Computed values

## rhombohedral ZnInGaO4 (IGZO) [R3m], Cd-on-Ga substitution
r2SCAN results
nearest-neighbour distance dNN of Cd (neighbour: O), charge 0: 2.09 Å
off-centre displacement of the Cd atom at charge 0: 0.00 Å
nearest-neighbour distance dNN of Cd (neighbour: O), charge -1: 2.16 Å
off-centre displacement of the Cd atom at charge -1: 0.05 Å